| crystal | space group | case | functional | remark | result | experiment |
|---|---|---|---|---|---|---|
| triclinic NbSe2Br2 | P-1, triclinic | free-standing 2D crystal, 2 layers | PBEsol | - | IP 5.16 eV | - |
| rock-salt AgCl (001) | Fm-3m, cubic | 10.9 Å film | TPSS | - | conduction band minimum below the vacuum level 4.27 eV | AgCl (Fm-3m): electron affinity 3 eV |
| hexagonal CoAg intermetallic | P-6m2, hexagonal | (11-20) slab, 5.4 Å film | RPBE | - | D(E) averaged from about 0.2 eV below to about 0.2 eV above EF 1.219 states/eV per atom; spin polarization around the Fermi energy -74.18 %; highest spin magnetic moment among all atomic sites 1.883 μB | - |
| trigonal Al2AsBi | P3m1, trigonal | As(i) (q = 0) center, 36-atom cell, from the pure elements | r2SCAN | doubtful: it includes the strain energy of another functional's geometry | E_f 1.39 eV | - |